Computed values

[transition-state theory on RPBE//r2SCAN+rVV10] α-cristobalite SiO2(101) slab terminated by 4.9 single Si–OH groups per nm² of surface, etch step (*O)2(*S)SiF + HF(g) → (*O)2SiF2 + *SH (HF breaking the Si-S back bond; S in place of one of the site's O neighbours), 1.63 nm² slab model (remark: r2SCAN+rVV10 missed its lab check on barriers; a higher saddle may lie on the way): base-10 logarithm of the reaction rate in s⁻¹ per unoccupied site, starting from the gaseous reactant at 1 Torr and 250 °C = -9.9, base-10 logarithm of the reaction rate in s⁻¹ per unoccupied site, starting from the gaseous reactant at 1 Torr and 600 °C = -4.9, log10 k (k in s⁻¹, reaction from the adsorbed state, 25 °C) = -15.3, log10 k (k in s⁻¹, reaction from the adsorbed state, 250 °C) = -3.3, log10 k (k in s⁻¹, reaction from the adsorbed state, 600 °C) = 3.1
[transition-state theory on HSE06-D3(BJ)//r2SCAN+rVV10 with a ωB97M-V cluster correction] (111) surface of silicon with one F atop every top-layer Si atom, etch step (*Si)3Si• + CHF3(g) → (*Si)3SiF + CHF2(g) (the dangling bond taking F from CHF3), A = 1.15 nm² per surface cell (remark: r2SCAN+rVV10 missed its lab check on barriers; semilocal DFT tends to lower or remove radicals' barriers): log10 of the rate per vacant site in s⁻¹ for barrier crossing from the gas phase, 1 Torr and 25 °C = -15.9, log10 of the rate per vacant site in s⁻¹ for barrier crossing from the gas phase, 1 Torr and 250 °C = -7.8, log10 of the rate per vacant site in s⁻¹ for barrier crossing from the gas phase, 1 Torr and 600 °C = -3.2, log10 of the surface reaction rate constant in s⁻¹ at 25 °C, from the adsorbed state = -7.9, log10 of the surface reaction rate constant in s⁻¹ at 250 °C, from the adsorbed state = 1.1
[transition-state theory on r2SCAN+rVV10] bare amorphous HfO2, etch step *Hf + *OH + HBr(g) → *Hf-Br + H2O(g) (HBr turning OH into H2O; once the site has reacted with 1 HBr), 1.19 nm² cell (remark: not checked against measurements; one patch of a glass that a learned potential made; the barrier may be largely the molecule's release from another site; the products lie above the transition state): log10 of the rate per vacant site in s⁻¹ for barrier crossing from the gas phase, 1 Torr and 250 °C = -4.6, log10 of the rate per vacant site in s⁻¹ for barrier crossing from the gas phase, 1 Torr and 600 °C = -1.6, log10 of the surface reaction rate constant in s⁻¹ at 25 °C, from the adsorbed state = -11.3, log10 of the surface reaction rate constant in s⁻¹ at 250 °C, from the adsorbed state = -1.1, log10 of the surface reaction rate constant in s⁻¹ at 600 °C, from the adsorbed state = 4.4
[transition-state theory on rev-vdW-DF2//r2SCAN+rVV10] GaN(10-10) passivated with a single NH2 on every outermost Ga and a single H on every outermost N, etch step *NH + HCl(g) → Cl (on 1 Ga) + *NH-H (HCl splitting its H-Cl bond), 0.99 nm² slab model (remark: not checked against measurements; a barrierless path may exist; a higher saddle may lie on the way; the saddle covers only a later part of the step): base-10 logarithm of the reaction rate in s⁻¹ per unoccupied site, starting from the gaseous reactant at 1 Torr and 25 °C = -18.9, base-10 logarithm of the reaction rate in s⁻¹ per unoccupied site, starting from the gaseous reactant at 1 Torr and 250 °C = -9.9, base-10 logarithm of the reaction rate in s⁻¹ per unoccupied site, starting from the gaseous reactant at 1 Torr and 600 °C = -5.0
[transition-state theory on HSE06-D3(BJ)//r2SCAN+rVV10] fluorinated wurtzite ZnO(10-10), with 11.9 F per nm², ligand transfer F* + SiCl3(CH3) → Cl* + SiFCl2(CH3), which hands Cl to a top Zn atom (originally bonded to 4 F and 1 O), 1.34 nm² cell (remark: r2SCAN+rVV10 missed its lab check on barriers; the surface is metastable, as it has a lower form): log10 of the rate per vacant site in s⁻¹ for barrier crossing from the gas phase, 1 Torr and 150 °C = -0.4, log10 of the rate per vacant site in s⁻¹ for barrier crossing from the gas phase, 1 Torr and 250 °C = -0.3, log10 of the rate per vacant site in s⁻¹ for barrier crossing from the gas phase, 1 Torr and 350 °C = -0.1, log10 of the surface reaction rate constant in s⁻¹ at 150 °C, from the adsorbed state = 4.4, log10 of the surface reaction rate constant in s⁻¹ at 250 °C, from the adsorbed state = 5.8, log10 of the surface reaction rate constant in s⁻¹ at 350 °C, from the adsorbed state = 6.7
[transition-state theory on rev-vdW-DF2//r2SCAN+rVV10] amorphous Si3N4 with 4.3 NH2 and 4.3 NH per nm², etch step (*N)2SiF2 + HF(g) → (*N)SiF3 + *NH (HF breaking the Si-N back bond, with a neighbouring group of the surface as the proton's relay; once the site has reacted with 1 HF), at the Si that starts bonded to F at 1.59, F at 1.61, N at 1.73 and N at 1.75 Å, whose 1.73 Å bond breaks, 1.16 nm² cell (remark: r2SCAN+rVV10 missed its lab check on barriers; its edge-sharing tetrahedra may be unusually reactive; one patch of a glass that a learned potential made; one site of one small amorphous model; the surface is metastable, as it has a lower form): base-10 logarithm of the reaction rate in s⁻¹ per unoccupied site, starting from the gaseous reactant at 1 Torr and 25 °C = -18.7, base-10 logarithm of the reaction rate in s⁻¹ per unoccupied site, starting from the gaseous reactant at 1 Torr and 250 °C = -9.8, base-10 logarithm of the reaction rate in s⁻¹ per unoccupied site, starting from the gaseous reactant at 1 Torr and 600 °C = -5.1, log10 k (k in s⁻¹, reaction from the adsorbed state, 25 °C) = -18.4, log10 k (k in s⁻¹, reaction from the adsorbed state, 250 °C) = -5.5, log10 k (k in s⁻¹, reaction from the adsorbed state, 600 °C) = 1.5
[transition-state theory on rev-vdW-DF2//r2SCAN+rVV10] Si0.5Ge0.5(100)-(2×1) slab with every dimer atom bonded to a single H, etch step (*Ge)2(*SiH)GeH + Cl2(g) → (*Ge)2GeHCl + *SiHCl (Cl2 breaking the Ge-Si dimer bond), A = 1.22 nm² per surface cell (remark: r2SCAN+rVV10 missed its lab check on barriers; a lower path may exist; one random arrangement of the alloy): log10 of the rate per vacant site in s⁻¹ for barrier crossing from the gas phase, 1 Torr and 25 °C = 3.5, log10 of the rate per vacant site in s⁻¹ for barrier crossing from the gas phase, 1 Torr and 250 °C = 3.3, log10 of the rate per vacant site in s⁻¹ for barrier crossing from the gas phase, 1 Torr and 600 °C = 3.3, log10 of the surface reaction rate constant in s⁻¹ at 25 °C, from the adsorbed state = 9.3, log10 of the surface reaction rate constant in s⁻¹ at 250 °C, from the adsorbed state = 10.7, log10 of the surface reaction rate constant in s⁻¹ at 600 °C, from the adsorbed state = 11.4
[transition-state theory on r2SCAN+rVV10] clean GaAs(111)B(2×2) slab, reaction H2(g) → H* + H* (dissociative adsorption) at two atoms of one trimer (bare As and bare As), lateral cell area of 1.66 nm² (remark: this method missed its lab check on barriers): log₁₀ of the rate of crossing the barrier from the gas, per free site, in s⁻¹, at p = 1 Torr and T = 400 °C = -11.2, log₁₀ of the rate of crossing the barrier from the gas, per free site, in s⁻¹, at p = 1 Torr and T = 550 °C = -8.3, log₁₀ of the rate of crossing the barrier from the gas, per free site, in s⁻¹, at p = 1 Torr and T = 700 °C = -6.3
[transition-state theory on RPBE//r2SCAN+rVV10] clean AlN(0001) 2x2, Al adatom model, reaction C3H8(g) → CH(CH3)2* + H* (dissociative adsorption; CH(CH3)2 goes to the Al rest atom and H to the Al adatom) at an adatom and the nearest rest atom (bare Al and bare Al), lateral cell area of 1.00 nm² (remark: r2SCAN+rVV10 missed its lab check on barriers): log₁₀ of the rate of crossing the barrier from the gas, per free site, in s⁻¹, at p = 1 Torr and T = 1100 °C = -3.9, log₁₀ of the rate of crossing the barrier from the gas, per free site, in s⁻¹, at p = 1 Torr and T = 1350 °C = -2.9, log₁₀ of the rate of crossing the barrier from the gas, per free site, in s⁻¹, at p = 1 Torr and T = 1600 °C = -2.1
[transition-state theory on HSE06-D3(BJ)//r2SCAN+rVV10 with a ωB97M-V cluster correction] Ge(111):H (1 H per top Ge), etch step (*Ge)3GeF + H2O(g) → (*Ge)2GeF(OH) + *GeH (H2O breaking the Ge-Ge back bond), 1.25 nm² slab model (remark: r2SCAN+rVV10 missed its lab check on barriers): base-10 logarithm of the reaction rate in s⁻¹ per unoccupied site, starting from the gaseous reactant at 1 Torr and 25 °C = -27.6, base-10 logarithm of the reaction rate in s⁻¹ per unoccupied site, starting from the gaseous reactant at 1 Torr and 250 °C = -14.8, base-10 logarithm of the reaction rate in s⁻¹ per unoccupied site, starting from the gaseous reactant at 1 Torr and 600 °C = -7.8, log10 k (k in s⁻¹, reaction from the adsorbed state, 25 °C) = -23.0, log10 k (k in s⁻¹, reaction from the adsorbed state, 250 °C) = -8.5, log10 k (k in s⁻¹, reaction from the adsorbed state, 600 °C) = -0.8
[transition-state theory on r2SCAN+rVV10] clean Ge(001)-2×1, reaction AsH3(g) → AsH2* + H* (dissociative adsorption; AsH2 goes to the Ge atom and H to the Sn atom) at the two atoms of one dimer (bare Ge and bare Sn), 2.56 nm² cell (remark: this method missed its lab check on barriers): log₁₀ of the rate of crossing the barrier from the gas, per free site, in s⁻¹, at p = 1 Torr and T = 300 °C = 1.8, log₁₀ of the rate of crossing the barrier from the gas, per free site, in s⁻¹, at p = 1 Torr and T = 400 °C = 1.8, log₁₀ of the rate of crossing the barrier from the gas, per free site, in s⁻¹, at p = 1 Torr and T = 500 °C = 1.9, log10 of the surface reaction rate constant in s⁻¹, starting from the adsorbed state, at 300 °C = 5.2, log10 of the surface reaction rate constant in s⁻¹, starting from the adsorbed state, at 400 °C = 6.2, log10 of the surface reaction rate constant in s⁻¹, starting from the adsorbed state, at 500 °C = 7.1
[transition-state theory on rev-vdW-DF2//r2SCAN+rVV10] 4H-polytype SiC, (000-1) surface with bilayer steps, remaining dangling bonds terminated by H, reaction PH3(g) → PH2* + H* (dissociative adsorption; PH2 goes to the Si atom and H to the C atom) at an atom of a step's edge and a top atom bonded to it (bare Si and bare C), lateral cell area of 2.62 nm² (remark: r2SCAN+rVV10 missed its lab check on barriers): log₁₀ of the rate of crossing the barrier from the gas, per free site, in s⁻¹, at p = 1 Torr and T = 1100 °C = 3.3, log₁₀ of the rate of crossing the barrier from the gas, per free site, in s⁻¹, at p = 1 Torr and T = 1350 °C = 3.3, log₁₀ of the rate of crossing the barrier from the gas, per free site, in s⁻¹, at p = 1 Torr and T = 1600 °C = 3.3, log10 of the surface reaction rate constant in s⁻¹, starting from the adsorbed state, at 1100 °C = 11.5, log10 of the surface reaction rate constant in s⁻¹, starting from the adsorbed state, at 1350 °C = 11.8, log10 of the surface reaction rate constant in s⁻¹, starting from the adsorbed state, at 1600 °C = 12.0